Relaxed structures from a DFT study of CH3CH2O adsorbed on Ir(111) precovered with 2.5 Me-amd per nm²

They can include metastable forms and reference structures, such as a clean host or a free molecule. Learned potentials proposed many of the starting structures, and made any amorphous part.

A slab (C18H41Ir150N8O), relaxed in rev-vdW-DF2 with the first 100 atoms held:
218
Lattice="13.643 0 0 -6.8215 11.8152 0 0 0 30" pbc="T T F"
Ir 1.364 0.788 6
Ir 4.093 0.788 6
Ir 6.821 0.788 6
Ir 9.55 0.788 6
Ir 12.279 0.788 6
Ir 0 3.151 6
Ir 2.729 3.151 6
Ir 5.457 3.151 6
Ir 8.186 3.151 6
Ir 10.914 3.151 6
Ir -1.364 5.514 6
Ir 1.364 5.514 6
Ir 4.093 5.514 6
Ir 6.822 5.514 6
Ir 9.55 5.514 6
Ir -2.729 7.877 6
Ir 0 7.877 6
Ir 2.729 7.877 6
Ir 5.457 7.877 6
Ir 8.186 7.877 6
Ir -4.093 10.24 6
Ir -1.364 10.24 6
Ir 1.364 10.24 6
Ir 4.093 10.24 6
Ir 6.822 10.24 6
Ir 0 0 8.228
Ir 2.729 0 8.228
Ir 5.457 0 8.228
Ir 8.186 0 8.228
Ir 10.914 0 8.228
Ir -1.364 2.363 8.228
Ir 1.364 2.363 8.228
Ir 4.093 2.363 8.228
Ir 6.822 2.363 8.228
Ir 9.55 2.363 8.228
Ir -2.729 4.726 8.228
Ir 0 4.726 8.228
Ir 2.729 4.726 8.228
Ir 5.457 4.726 8.228
Ir 8.186 4.726 8.228
Ir -4.093 7.089 8.228
Ir -1.364 7.089 8.228
Ir 1.364 7.089 8.228
Ir 4.093 7.089 8.228
Ir 6.821 7.089 8.228
Ir -5.457 9.452 8.228
Ir -2.729 9.452 8.228
Ir 0 9.452 8.228
Ir 2.729 9.452 8.228
Ir 5.457 9.452 8.228
Ir 0 1.575 10.456
Ir 2.729 1.575 10.456
Ir 5.457 1.575 10.456
Ir 8.186 1.575 10.456
Ir 10.914 1.575 10.456
Ir -1.364 3.938 10.456
Ir 1.364 3.938 10.456
Ir 4.093 3.938 10.456
Ir 6.822 3.938 10.456
Ir 9.55 3.938 10.456
Ir -2.729 6.301 10.456
Ir 0 6.301 10.456
Ir 2.729 6.301 10.456
Ir 5.457 6.301 10.456
Ir 8.186 6.301 10.456
Ir -4.093 8.665 10.456
Ir -1.364 8.665 10.456
Ir 1.364 8.665 10.456
Ir 4.093 8.665 10.456
Ir 6.821 8.665 10.456
Ir -5.457 11.027 10.456
Ir -2.729 11.027 10.456
Ir 0 11.027 10.456
Ir 2.729 11.027 10.456
Ir 5.457 11.027 10.456
Ir 1.364 0.788 12.684
Ir 4.093 0.788 12.684
Ir 6.821 0.788 12.684
Ir 9.55 0.788 12.684
Ir 12.279 0.788 12.684
Ir 0 3.151 12.684
Ir 2.729 3.151 12.684
Ir 5.457 3.151 12.684
Ir 8.186 3.151 12.684
Ir 10.914 3.151 12.684
Ir -1.364 5.514 12.684
Ir 1.364 5.514 12.684
Ir 4.093 5.514 12.684
Ir 6.822 5.514 12.684
Ir 9.55 5.514 12.684
Ir -2.729 7.877 12.684
Ir 0 7.877 12.684
Ir 2.729 7.877 12.684
Ir 5.457 7.877 12.684
Ir 8.186 7.877 12.684
Ir -4.093 10.24 12.684
Ir -1.364 10.24 12.684
Ir 1.364 10.24 12.684
Ir 4.093 10.24 12.684
Ir 6.822 10.24 12.684
Ir 2.729 0 14.882
Ir 5.457 0.016 14.91
Ir 8.184 0.02 14.906
Ir -1.364 2.361 14.91
Ir 1.351 2.354 14.913
Ir 4.108 2.358 14.906
Ir 6.824 2.363 14.912
Ir 9.535 2.354 14.907
Ir -2.715 4.713 14.909
Ir -0.012 4.709 14.91
Ir 2.725 4.743 14.91
Ir 5.459 4.727 14.879
Ir 8.192 4.743 14.912
Ir -1.362 7.088 14.88
Ir 1.365 7.087 14.906
Ir 4.078 7.081 14.911
Ir 6.839 7.081 14.912
Ir 9.548 7.089 14.905
Ir -5.441 9.445 14.913
Ir -2.74 9.441 14.915
Ir 0.012 9.443 14.912
Ir 2.712 9.441 14.909
Ir 5.46 9.461 14.902
Ir 4.116 11.8 14.916
Ir 13.627 0.009 14.951
Ir 10.885 1.577 17.044
Ir -2.701 6.296 17.048
Ir -0.02 10.999 17.048
Ir 2.71 11.031 17.046
Ir 2.736 1.573 17.052
Ir 4.103 3.943 17.052
Ir 9.549 3.938 17.057
Ir 1.396 3.951 17.056
Ir 6.812 3.968 17.051
Ir -0.029 6.292 17.055
Ir 5.455 6.298 17.06
Ir -1.363 8.648 17.065
Ir 4.11 8.672 17.055
Ir 6.812 8.675 17.053
Ir -5.438 11.026 17.059
Ir -2.736 11.034 17.066
Ir 0.022 1.598 17.194
Ir 5.462 1.575 17.205
Ir 8.173 1.567 17.187
Ir -1.362 3.936 17.194
Ir 2.736 6.307 17.199
Ir 8.175 6.311 17.196
Ir -4.096 8.662 17.207
Ir 1.36 8.663 17.193
Ir 5.428 11.018 17.202
N 8.021 1.546 19.243
N -0.015 1.799 19.241
N -1.29 3.765 19.246
N 2.588 6.447 19.249
N 8.292 6.436 19.249
N 1.456 8.496 19.244
H 4.21 9.179 19.242
O 5.188 11.026 19.218
N 5.679 1.584 19.261
N -4.155 8.451 19.258
H 1.438 0.304 19.394
H 10.075 1.9 19.402
H 3.641 2 19.443
H 6.861 4.923 19.427
H -2.094 5.688 19.418
H -3.414 10.391 19.447
H 0.88 10.493 19.433
H 3.936 4.866 19.459
H 6.659 8.775 19.615
C 6.854 1.477 19.894
C -0.715 2.739 19.886
C 1.915 7.414 19.883
C 8.983 7.385 19.893
C 4.818 9.868 19.907
C 9.261 1.482 20.016
C -1.946 4.796 20.047
C 3.138 5.351 20.042
C 7.644 5.393 20.042
C 0.881 9.576 20.042
C 0.76 0.862 20.057
C 4.464 1.632 20.073
C -3.525 9.49 20.068
H 9.55 0.443 20.26
H 2.373 4.577 20.253
H 8.355 4.593 20.328
H -0.171 9.368 20.318
H 4.173 0.632 20.446
H 10.699 4.469 20.397
H -2.509 9.196 20.395
C 5.999 9.077 20.451
H 0.107 0.128 20.55
H 4.131 10.163 20.735
H 1.375 1.395 20.805
H 9.198 2.076 20.944
H 4.571 2.32 20.93
H -1.334 5.094 20.917
H 7.165 5.802 20.947
H 3.577 5.706 20.989
H 5.649 8.16 20.959
H -4.134 9.749 20.951
H 1.47 9.771 20.954
H 6.59 9.679 21.161
C 6.86 1.243 21.391
C -0.862 2.633 21.388
C 9.216 7.248 21.383
C 1.638 7.265 21.365
H 1.523 6.208 21.632
H 0.713 7.783 21.641
H 5.963 0.7 21.706
H 7.732 0.651 21.689
H -0.842 1.583 21.702
H 11.833 3.068 21.722
H 9.198 6.197 21.689
H -3.451 7.662 21.66
H -0.046 3.157 21.915
H 6.891 2.193 21.952
H 2.455 7.681 21.98
H 8.446 7.783 21.963

A slab (C18H41Ir150N8O), relaxed in rev-vdW-DF2 with the first 100 atoms held:
218
Lattice="13.643 0 0 -6.8215 11.8152 0 0 0 30" pbc="T T F"
Ir 1.364 0.788 6
Ir 4.093 0.788 6
Ir 6.821 0.788 6
Ir 9.55 0.788 6
Ir 12.279 0.788 6
Ir 0 3.151 6
Ir 2.729 3.151 6
Ir 5.457 3.151 6
Ir 8.186 3.151 6
Ir 10.914 3.151 6
Ir -1.364 5.514 6
Ir 1.364 5.514 6
Ir 4.093 5.514 6
Ir 6.822 5.514 6
Ir 9.55 5.514 6
Ir -2.729 7.877 6
Ir 0 7.877 6
Ir 2.729 7.877 6
Ir 5.457 7.877 6
Ir 8.186 7.877 6
Ir -4.093 10.24 6
Ir -1.364 10.24 6
Ir 1.364 10.24 6
Ir 4.093 10.24 6
Ir 6.822 10.24 6
Ir 0 0 8.228
Ir 2.729 0 8.228
Ir 5.457 0 8.228
Ir 8.186 0 8.228
Ir 10.914 0 8.228
Ir -1.364 2.363 8.228
Ir 1.364 2.363 8.228
Ir 4.093 2.363 8.228
Ir 6.822 2.363 8.228
Ir 9.55 2.363 8.228
Ir -2.729 4.726 8.228
Ir 0 4.726 8.228
Ir 2.729 4.726 8.228
Ir 5.457 4.726 8.228
Ir 8.186 4.726 8.228
Ir -4.093 7.089 8.228
Ir -1.364 7.089 8.228
Ir 1.364 7.089 8.228
Ir 4.093 7.089 8.228
Ir 6.821 7.089 8.228
Ir -5.457 9.452 8.228
Ir -2.729 9.452 8.228
Ir 0 9.452 8.228
Ir 2.729 9.452 8.228
Ir 5.457 9.452 8.228
Ir 0 1.575 10.456
Ir 2.729 1.575 10.456
Ir 5.457 1.575 10.456
Ir 8.186 1.575 10.456
Ir 10.914 1.575 10.456
Ir -1.364 3.938 10.456
Ir 1.364 3.938 10.456
Ir 4.093 3.938 10.456
Ir 6.822 3.938 10.456
Ir 9.55 3.938 10.456
Ir -2.729 6.301 10.456
Ir 0 6.301 10.456
Ir 2.729 6.301 10.456
Ir 5.457 6.301 10.456
Ir 8.186 6.301 10.456
Ir -4.093 8.665 10.456
Ir -1.364 8.665 10.456
Ir 1.364 8.665 10.456
Ir 4.093 8.665 10.456
Ir 6.821 8.665 10.456
Ir -5.457 11.027 10.456
Ir -2.729 11.027 10.456
Ir 0 11.027 10.456
Ir 2.729 11.027 10.456
Ir 5.457 11.027 10.456
Ir 1.364 0.788 12.684
Ir 4.093 0.788 12.684
Ir 6.821 0.788 12.684
Ir 9.55 0.788 12.684
Ir 12.279 0.788 12.684
Ir 0 3.151 12.684
Ir 2.729 3.151 12.684
Ir 5.457 3.151 12.684
Ir 8.186 3.151 12.684
Ir 10.914 3.151 12.684
Ir -1.364 5.514 12.684
Ir 1.364 5.514 12.684
Ir 4.093 5.514 12.684
Ir 6.822 5.514 12.684
Ir 9.55 5.514 12.684
Ir -2.729 7.877 12.684
Ir 0 7.877 12.684
Ir 2.729 7.877 12.684
Ir 5.457 7.877 12.684
Ir 8.186 7.877 12.684
Ir -4.093 10.24 12.684
Ir -1.364 10.24 12.684
Ir 1.364 10.24 12.684
Ir 4.093 10.24 12.684
Ir 6.822 10.24 12.684
Ir 8.187 0.02 14.905
Ir 10.922 0.003 14.881
Ir -1.363 2.384 14.913
Ir 1.368 2.358 14.878
Ir 4.095 2.358 14.876
Ir 6.827 2.361 14.905
Ir 9.536 2.355 14.918
Ir -2.71 4.719 14.921
Ir -0.003 4.725 14.899
Ir 2.735 4.749 14.912
Ir 5.471 4.713 14.915
Ir 8.177 4.714 14.906
Ir -4.092 7.103 14.907
Ir -1.365 7.111 14.907
Ir 1.384 7.085 14.911
Ir 4.09 7.085 14.905
Ir 6.824 7.085 14.874
Ir -0.015 9.444 14.903
Ir 2.745 9.444 14.91
Ir 5.444 9.44 14.913
Ir -5.456 9.453 14.916
Ir -6.802 11.799 14.911
Ir -1.377 11.803 14.906
Ir -2.746 9.442 14.966
Ir -4.09 11.786 14.957
Ir 5.434 1.583 17.044
Ir -0.005 6.306 17.041
Ir 5.479 6.292 17.048
Ir 1.35 8.689 17.05
Ir 0.04 11.049 17.043
Ir 0.004 1.578 17.054
Ir 2.724 1.607 17.066
Ir 10.926 1.561 17.07
Ir 1.378 3.916 17.053
Ir 4.083 3.92 17.066
Ir 9.567 3.964 17.058
Ir -2.729 6.298 17.054
Ir 8.168 6.296 17.054
Ir 6.783 8.627 17.051
Ir 2.742 11.032 17.056
Ir 5.446 11.041 17.057
Ir 8.199 1.588 17.201
Ir -1.374 3.94 17.195
Ir 6.827 3.935 17.194
Ir 2.711 6.295 17.19
Ir -4.152 8.645 17.197
Ir -1.348 8.675 17.187
Ir 4.073 8.656 17.203
Ir -5.474 11.028 17.19
Ir -2.672 11.049 17.193
N 6.893 3.757 19.249
O -1.128 4.018 19.194
N 2.777 6.44 19.242
N -4.441 8.727 19.239
N -1.315 8.872 19.234
N -5.483 10.826 19.245
N -2.348 10.974 19.24
N 8.059 1.726 19.255
N 3.995 8.441 19.252
H 9.468 0.198 19.448
H 0.804 1.025 19.448
H 1.251 5.011 19.446
H -3.295 6.988 19.446
H 3.325 0.891 19.462
H 6.193 5.715 19.451
H -0.769 6.863 19.481
H 4.721 10.384 19.461
H 11.401 2.293 19.564
H 9.851 4.234 19.828
C 7.37 2.682 19.889
C 3.48 7.379 19.885
C -5.083 9.715 19.875
C -1.67 10 19.86
C 0.744 0.093 20.032
C 4.11 0.348 20.006
C 8.67 0.66 20.047
C 6.222 4.784 20.039
C 2.097 5.409 20.027
C -4.059 7.545 20.008
C -0.646 7.825 20.004
H 4.966 1.043 20.106
C 11.755 3.223 20.07
H 8.727 6.857 20.146
H 0.441 8.018 20.087
C 4.67 9.458 20.052
H 2.768 4.557 20.248
H 6.495 11.728 20.238
H 5.174 4.503 20.26
H 5.708 9.16 20.285
H 1.122 11.676 20.289
C 10.564 3.987 20.636
H -1.213 2.906 20.895
H 3.722 0.094 21.007
H 1.276 0.258 20.982
H 9.124 1.044 20.976
H 6.753 4.992 20.984
H 1.688 5.811 20.968
H -1.078 7.713 21.012
H -3.637 7.804 20.993
H 4.129 9.677 20.988
H -2.743 4.927 21.102
C -1.25 10.18 21.306
C 7.088 2.542 21.372
H 10.045 3.382 21.399
C 3.73 7.227 21.372
C -5.382 9.545 21.352
H -0.258 9.741 21.468
H 6.072 2.889 21.599
H 4.725 7.607 21.634
H 7.965 8.51 21.565
H -1.195 11.238 21.578
H 7.168 1.501 21.697
H 3.684 6.175 21.672
H 7.448 10.2 21.677
H 7.787 3.141 21.978
H 2.992 7.783 21.975
H -1.947 9.687 22.004
H -4.498 9.769 21.973

A slab (C18H41Ir150N8O), relaxed in rev-vdW-DF2 with the first 100 atoms held:
218
Lattice="13.643 0 0 -6.8215 11.8152 0 0 0 30" pbc="T T F"
Ir 1.364 0.788 6
Ir 4.093 0.788 6
Ir 6.821 0.788 6
Ir 9.55 0.788 6
Ir 12.279 0.788 6
Ir 0 3.151 6
Ir 2.729 3.151 6
Ir 5.457 3.151 6
Ir 8.186 3.151 6
Ir 10.914 3.151 6
Ir -1.364 5.514 6
Ir 1.364 5.514 6
Ir 4.093 5.514 6
Ir 6.822 5.514 6
Ir 9.55 5.514 6
Ir -2.729 7.877 6
Ir 0 7.877 6
Ir 2.729 7.877 6
Ir 5.457 7.877 6
Ir 8.186 7.877 6
Ir -4.093 10.24 6
Ir -1.364 10.24 6
Ir 1.364 10.24 6
Ir 4.093 10.24 6
Ir 6.822 10.24 6
Ir 0 0 8.228
Ir 2.729 0 8.228
Ir 5.457 0 8.228
Ir 8.186 0 8.228
Ir 10.914 0 8.228
Ir -1.364 2.363 8.228
Ir 1.364 2.363 8.228
Ir 4.093 2.363 8.228
Ir 6.822 2.363 8.228
Ir 9.55 2.363 8.228
Ir -2.729 4.726 8.228
Ir 0 4.726 8.228
Ir 2.729 4.726 8.228
Ir 5.457 4.726 8.228
Ir 8.186 4.726 8.228
Ir -4.093 7.089 8.228
Ir -1.364 7.089 8.228
Ir 1.364 7.089 8.228
Ir 4.093 7.089 8.228
Ir 6.821 7.089 8.228
Ir -5.457 9.452 8.228
Ir -2.729 9.452 8.228
Ir 0 9.452 8.228
Ir 2.729 9.452 8.228
Ir 5.457 9.452 8.228
Ir 0 1.575 10.456
Ir 2.729 1.575 10.456
Ir 5.457 1.575 10.456
Ir 8.186 1.575 10.456
Ir 10.914 1.575 10.456
Ir -1.364 3.938 10.456
Ir 1.364 3.938 10.456
Ir 4.093 3.938 10.456
Ir 6.822 3.938 10.456
Ir 9.55 3.938 10.456
Ir -2.729 6.301 10.456
Ir 0 6.301 10.456
Ir 2.729 6.301 10.456
Ir 5.457 6.301 10.456
Ir 8.186 6.301 10.456
Ir -4.093 8.665 10.456
Ir -1.364 8.665 10.456
Ir 1.364 8.665 10.456
Ir 4.093 8.665 10.456
Ir 6.821 8.665 10.456
Ir -5.457 11.027 10.456
Ir -2.729 11.027 10.456
Ir 0 11.027 10.456
Ir 2.729 11.027 10.456
Ir 5.457 11.027 10.456
Ir 1.364 0.788 12.684
Ir 4.093 0.788 12.684
Ir 6.821 0.788 12.684
Ir 9.55 0.788 12.684
Ir 12.279 0.788 12.684
Ir 0 3.151 12.684
Ir 2.729 3.151 12.684
Ir 5.457 3.151 12.684
Ir 8.186 3.151 12.684
Ir 10.914 3.151 12.684
Ir -1.364 5.514 12.684
Ir 1.364 5.514 12.684
Ir 4.093 5.514 12.684
Ir 6.822 5.514 12.684
Ir 9.55 5.514 12.684
Ir -2.729 7.877 12.684
Ir 0 7.877 12.684
Ir 2.729 7.877 12.684
Ir 5.457 7.877 12.684
Ir 8.186 7.877 12.684
Ir -4.093 10.24 12.684
Ir -1.364 10.24 12.684
Ir 1.364 10.24 12.684
Ir 4.093 10.24 12.684
Ir 6.822 10.24 12.684
Ir 2.729 0 14.882
Ir 5.457 0.016 14.91
Ir 8.185 0.02 14.907
Ir -1.364 2.361 14.911
Ir 1.351 2.354 14.913
Ir 4.108 2.358 14.908
Ir 6.825 2.363 14.912
Ir 9.536 2.354 14.907
Ir -2.715 4.714 14.907
Ir -0.012 4.71 14.911
Ir 2.725 4.742 14.908
Ir 5.459 4.727 14.879
Ir 8.192 4.743 14.912
Ir -1.361 7.088 14.88
Ir 1.366 7.087 14.912
Ir 4.078 7.08 14.911
Ir 6.838 7.081 14.913
Ir 9.548 7.089 14.904
Ir -5.441 9.445 14.913
Ir -2.74 9.441 14.913
Ir 0.011 9.445 14.908
Ir 2.711 9.442 14.91
Ir 5.461 9.462 14.902
Ir 4.116 11.8 14.918
Ir 13.628 0.009 14.951
Ir 10.885 1.576 17.044
Ir -2.701 6.295 17.047
Ir -0.019 10.999 17.048
Ir 2.709 11.03 17.05
Ir 2.736 1.573 17.052
Ir 4.103 3.942 17.053
Ir 9.549 3.939 17.056
Ir 1.396 3.952 17.053
Ir 6.811 3.969 17.052
Ir -0.029 6.291 17.058
Ir 5.454 6.297 17.062
Ir -1.364 8.647 17.06
Ir 4.111 8.673 17.053
Ir 6.811 8.675 17.054
Ir -5.438 11.026 17.059
Ir -2.736 11.034 17.065
Ir 0.023 1.599 17.194
Ir 5.462 1.575 17.206
Ir 8.173 1.567 17.187
Ir -1.362 3.935 17.193
Ir 2.736 6.313 17.2
Ir 8.175 6.311 17.197
Ir -4.095 8.661 17.206
Ir 1.363 8.659 17.194
Ir 5.43 11.02 17.2
N 8.024 1.565 19.242
N -0.013 1.804 19.241
N -1.289 3.77 19.244
N 8.298 6.44 19.25
N 1.459 8.506 19.25
O 5.21 11.046 19.216
N 5.682 1.567 19.263
N 2.618 6.47 19.253
N -4.135 8.445 19.256
H 4.233 9.205 19.281
H 1.41 0.278 19.392
H 3.632 1.918 19.442
H 10.065 1.988 19.398
H 3.327 4.513 19.415
H 6.852 4.942 19.435
H -2.108 5.687 19.406
H 0.179 10.154 19.401
H -3.385 10.381 19.45
H 6.685 8.786 19.595
C 6.859 1.482 19.895
C -0.704 2.751 19.886
C 9.002 7.38 19.891
C 2.096 7.522 19.895
C 4.857 9.896 19.925
C 9.266 1.544 20.013
C -1.935 4.807 20.045
C 7.648 5.399 20.044
C 0.865 9.58 20.043
C 0.768 0.872 20.058
C 4.468 1.591 20.076
C 3.214 5.401 20.052
C -3.47 9.469 20.058
H 9.591 0.515 20.257
H 8.353 4.589 20.316
H -2.441 9.167 20.336
H 10.723 4.475 20.426
H 4.221 5.675 20.42
C 6.052 9.107 20.445
H 1.632 10.282 20.423
H 4.211 0.59 20.472
H 0.116 0.168 20.596
H 1.418 1.412 20.77
H 4.2 10.204 20.771
H 9.185 2.136 20.941
H 4.553 2.3 20.919
H -1.304 5.126 20.893
H 2.573 5.123 20.908
H 0.279 9.186 20.892
H 7.185 5.807 20.958
H 5.715 8.202 20.981
H -4.042 9.713 20.97
H 6.669 9.717 21.125
C 6.87 1.261 21.394
C -0.824 2.665 21.392
C 9.253 7.234 21.377
C 2.243 7.604 21.4
H -3.4 7.625 21.64
H 5.987 0.695 21.711
H 7.758 0.697 21.7
H -0.8 1.621 21.722
H -1.763 3.109 21.738
H 9.216 6.184 21.682
H 3.173 7.127 21.729
H 2.265 8.644 21.739
H 6.87 2.217 21.946
H 0.004 3.196 21.893
H 1.406 7.099 21.912
H 8.505 7.787 21.971

A slab (C18H41Ir150N8O), relaxed in rev-vdW-DF2 with the first 100 atoms held:
218
Lattice="13.643 0 0 -6.8215 11.8152 0 0 0 30" pbc="T T F"
Ir 1.364 0.788 6
Ir 4.093 0.788 6
Ir 6.821 0.788 6
Ir 9.55 0.788 6
Ir 12.279 0.788 6
Ir 0 3.151 6
Ir 2.729 3.151 6
Ir 5.457 3.151 6
Ir 8.186 3.151 6
Ir 10.914 3.151 6
Ir -1.364 5.514 6
Ir 1.364 5.514 6
Ir 4.093 5.514 6
Ir 6.822 5.514 6
Ir 9.55 5.514 6
Ir -2.729 7.877 6
Ir 0 7.877 6
Ir 2.729 7.877 6
Ir 5.457 7.877 6
Ir 8.186 7.877 6
Ir -4.093 10.24 6
Ir -1.364 10.24 6
Ir 1.364 10.24 6
Ir 4.093 10.24 6
Ir 6.822 10.24 6
Ir 0 0 8.228
Ir 2.729 0 8.228
Ir 5.457 0 8.228
Ir 8.186 0 8.228
Ir 10.914 0 8.228
Ir -1.364 2.363 8.228
Ir 1.364 2.363 8.228
Ir 4.093 2.363 8.228
Ir 6.822 2.363 8.228
Ir 9.55 2.363 8.228
Ir -2.729 4.726 8.228
Ir 0 4.726 8.228
Ir 2.729 4.726 8.228
Ir 5.457 4.726 8.228
Ir 8.186 4.726 8.228
Ir -4.093 7.089 8.228
Ir -1.364 7.089 8.228
Ir 1.364 7.089 8.228
Ir 4.093 7.089 8.228
Ir 6.821 7.089 8.228
Ir -5.457 9.452 8.228
Ir -2.729 9.452 8.228
Ir 0 9.452 8.228
Ir 2.729 9.452 8.228
Ir 5.457 9.452 8.228
Ir 0 1.575 10.456
Ir 2.729 1.575 10.456
Ir 5.457 1.575 10.456
Ir 8.186 1.575 10.456
Ir 10.914 1.575 10.456
Ir -1.364 3.938 10.456
Ir 1.364 3.938 10.456
Ir 4.093 3.938 10.456
Ir 6.822 3.938 10.456
Ir 9.55 3.938 10.456
Ir -2.729 6.301 10.456
Ir 0 6.301 10.456
Ir 2.729 6.301 10.456
Ir 5.457 6.301 10.456
Ir 8.186 6.301 10.456
Ir -4.093 8.665 10.456
Ir -1.364 8.665 10.456
Ir 1.364 8.665 10.456
Ir 4.093 8.665 10.456
Ir 6.821 8.665 10.456
Ir -5.457 11.027 10.456
Ir -2.729 11.027 10.456
Ir 0 11.027 10.456
Ir 2.729 11.027 10.456
Ir 5.457 11.027 10.456
Ir 1.364 0.788 12.684
Ir 4.093 0.788 12.684
Ir 6.821 0.788 12.684
Ir 9.55 0.788 12.684
Ir 12.279 0.788 12.684
Ir 0 3.151 12.684
Ir 2.729 3.151 12.684
Ir 5.457 3.151 12.684
Ir 8.186 3.151 12.684
Ir 10.914 3.151 12.684
Ir -1.364 5.514 12.684
Ir 1.364 5.514 12.684
Ir 4.093 5.514 12.684
Ir 6.822 5.514 12.684
Ir 9.55 5.514 12.684
Ir -2.729 7.877 12.684
Ir 0 7.877 12.684
Ir 2.729 7.877 12.684
Ir 5.457 7.877 12.684
Ir 8.186 7.877 12.684
Ir -4.093 10.24 12.684
Ir -1.364 10.24 12.684
Ir 1.364 10.24 12.684
Ir 4.093 10.24 12.684
Ir 6.822 10.24 12.684
Ir 5.453 0.018 14.906
Ir -1.364 2.361 14.877
Ir 1.367 2.36 14.883
Ir 4.093 2.36 14.908
Ir 6.808 2.35 14.913
Ir 9.547 2.386 14.916
Ir 0.004 4.747 14.909
Ir 2.742 4.717 14.917
Ir 5.444 4.713 14.904
Ir 8.186 4.727 14.907
Ir 10.898 4.721 14.914
Ir -1.348 7.081 14.913
Ir 1.365 7.086 14.91
Ir 4.092 7.104 14.907
Ir 6.839 7.079 14.909
Ir 9.533 7.097 14.946
Ir -2.741 9.44 14.906
Ir 0.019 9.445 14.907
Ir 5.445 9.441 14.912
Ir -5.453 9.452 14.915
Ir -6.805 11.8 14.911
Ir -4.105 11.802 14.909
Ir 1.366 11.812 14.88
Ir 4.093 11.812 14.879
Ir 2.732 9.425 14.964
Ir 6.821 3.93 17.04
Ir -2.707 6.304 17.049
Ir 2.744 6.283 17.049
Ir 5.454 6.297 17.047
Ir -1.376 8.693 17.045
Ir 6.8 8.651 17.046
Ir 0.003 11.042 17.048
Ir -0.01 1.592 17.062
Ir 2.693 1.57 17.059
Ir 8.194 1.558 17.067
Ir 10.924 1.559 17.064
Ir -1.352 3.915 17.053
Ir 1.357 3.916 17.066
Ir -2.705 11.047 17.051
Ir 5.446 11.045 17.056
Ir 2.738 11.064 17.067
Ir 5.458 1.587 17.203
Ir 4.093 3.943 17.189
Ir 9.564 3.932 17.185
Ir -0.006 6.301 17.189
Ir 8.186 6.28 17.19
Ir -4.079 8.694 17.191
Ir 1.33 8.667 17.194
Ir 4.103 8.671 17.217
Ir -5.454 11.027 17.192
N 4.195 3.812 19.242
N 9.433 4.061 19.241
N 8.109 5.988 19.23
N 0.089 6.423 19.239
N 1.138 8.519 19.242
O 4.173 8.51 19.233
N -4.022 8.926 19.242
N 5.315 1.757 19.253
N -5.331 10.865 19.252
H -1.202 4.788 19.384
H 3.632 5.825 19.446
H -3.078 7.071 19.436
H 1.766 10.509 19.4
H 6.702 0.221 19.465
H -0.02 0.476 19.477
H 10.954 2.651 19.495
H 7.233 7.862 19.48
H 5.913 9.592 19.59
C 4.648 2.73 19.885
C 8.609 4.916 19.856
C 0.667 7.443 19.885
C -4.552 9.978 19.88
H 4.404 10.473 19.892
C 0.841 0.094 20.044
C 5.89 0.677 20.047
C 10.068 3.014 20.037
C 3.591 4.888 20.025
C -0.51 5.35 20.03
H 6.201 6.523 20.009
C 7.247 6.887 19.986
C -3.173 8.011 20
C 4.879 9.469 19.983
H -2.151 8.42 20.127
C 1.48 9.682 20.062
H 1.519 0.951 20.223
H 9.398 2.143 20.177
H 2.526 4.679 20.242
H -1.673 11.695 20.252
H 0.246 4.629 20.396
H 2.332 9.482 20.724
H 0.615 10.006 20.67
H -1.087 5.741 20.886
H 6.316 1.04 20.998
H 10.397 3.39 21.021
H 4.129 5.063 20.972
H 7.608 7.041 21.017
H -3.601 7.774 20.99
H -6.354 11.523 21.006
C 8.19 4.642 21.286
C -4.234 10.177 21.348
C 4.369 2.588 21.367
H 7.144 4.94 21.435
C 0.785 7.387 21.393
C 4.94 9.046 21.449
H 8.271 3.575 21.516
H 4.294 1.531 21.649
H 3.421 3.072 21.629
H 5.407 8.056 21.552
H -3.206 9.864 21.563
H -4.331 11.229 21.633
H 0.833 6.353 21.748
H 1.693 7.9 21.727
H -0.075 7.874 21.885
H 3.937 8.992 21.899
H 5.161 3.044 21.985
H 8.803 5.195 22.017
H -4.906 9.587 21.994
H 5.531 9.775 22.027
